Simulation summary

crystal  system  functional  remark  energy barrier for polarization reversal [meV per formula unit]
Zn/W co-substituted Pca2₁ ZrO2 (Zn on 3.12% of cation sites, W on 3.12% of cation sites)  zero stress, single Zr30ZnWO64 SQS, homogeneous polarization switching via Pbcm, O ions crossing the cation planes  HSE06 on r2SCAN+rVV10 geometries  not checked against measurements  159.8